Simulation summary

- α-calcium chromite, T/K = 600: r2SCAN+U median v_g (heat carriers, lowest-κ direction) 3.0 km/s, median τ_ph (heat carriers, lowest-κ direction) 6.0 ps
- Au2 S2 Sr1 [I41/amd]: r2SCAN+rVV10 per-axis rms displacement of Sr atoms from equilibrium at 298 K 0.128 Å, per-axis rms displacement of Au atoms from equilibrium at 298 K 0.138 Å, per-axis rms displacement of S atoms from equilibrium at 298 K 0.127 Å
- U(BH4)4 [Cmcm]: r2SCAN+rVV10 and HSE06 (remark: has imaginary modes) high-frequency dielectric constant 3.21, RI 1.79, birefringence δ 0.041, optical reflectivity at photon energies below E_g 0.080, electronic part of the polarisability (α_el) 18.0 Å³ per formula unit, highest polar LO phonon frequency 2644 1/cm
- Cu2 Mg1 S3 Se1 Si1 [Cm]: r2SCAN α_e 0.375, polaronic binding energy of a conduction electron 16 meV, polaronic electron mass 0.28 m_e, dimensionless Fröhlich hole–phonon coupling constant 0.761, E_b (hole polaron) 33 meV, polaronic hole mass 1.2 m_e
- Mo2 Nb2 W3 [R-3m]: PBEsol with spin–orbit coupling Eliashberg coupling constant λ 0.23, partial λ of the lowest three phonon branches relative to λ_tot 17 %, SC transition temperature (Tc) 0.00 K, T_c^aniso 0.00 K, electronic specific heat coefficient γ including electron-phonon enhancement 9.1 mJ/(K² mol of formula units), total density of states at E_F (spin up + spin down) 0.45 per eV per atom
- Fe1 Mn5 [Cmmm]: r2SCAN √⟨u_a²⟩ of Mn at 298 K 0.085 Å, rms vibrational amplitude of Mn in the b direction at 298 K 0.081 Å, u_rms,∥c(Mn, 298 K) 0.075 Å, √⟨u_a²⟩ of Fe at 298 K 0.079 Å, rms vibrational amplitude of Fe in the b direction at 298 K 0.075 Å, u_rms,∥c(Fe, 298 K) 0.073 Å
- Ag1 Ir1 S2 [P21/m]: r2SCAN formation energy per atom -0.40 eV atom⁻¹
- MgNi3B2 [P6422]: r2SCAN temperature coefficient of resistance (TCR) at room temperature 0.43 % per K, resistivity ρ at T = 77 K 3.3 μΩ-cm, ρ_wire (8 nm, 300 K, best of three axes) 43 μΩ-cm, current-weighted average electron MFP ⟨ℓ⟩ at room temperature 15 nm, Drude relaxation time at room temperature 49 fs, electron thermal conductivity k_e at room temperature (WF law) 22 W m-1 K-1
- Ni1 Ru1 Sb2 Zr2 [I-42d], electrons in the conduction band: HSE06 with spin–orbit coupling thermopower at room temperature for a doping level of 1e+18 cm⁻³ -496 uV/K, thermopower at room temperature for a doping level of 1e+19 cm⁻³ -301 uV/K, thermopower at room temperature for a doping level of 1e+20 cm⁻³ -128 uV/K, thermopower at room temperature for a doping level of 1e+21 cm⁻³ -35 uV/K
- Co1 Mg1 Ni4 O8 [P-1]: HSE06 high-frequency dielectric constant 5.55, RI 2.36, birefringence δ 0.669, optical reflectivity at photon energies below E_g 0.163, electronic part of the polarisability (α_el) 20.1 Å³ per formula unit
- CuSeO4·H2O [P-1]: r2SCAN and HSE06 highest polar LO phonon frequency 3546 1/cm
- Ca1 S3 Sr2 [P-3m1], T/K = 300: r2SCAN+rVV10 a-axis lattice thermal conductivity of a single 100 nm grain 5.8 W m-1 K-1, b-axis lattice thermal conductivity of a single 100 nm grain 5.8 W m-1 K-1, phonon thermal conductivity in the c direction inside one 100 nm grain 4.0 W m-1 K-1